Simulation summary

- SnGe$_{6}$Pb (P3m1): vdW-DF-cx near-Fermi-level density of states (DOS, window half-width ≈ 0.2 eV) 0.098 states/eV per atom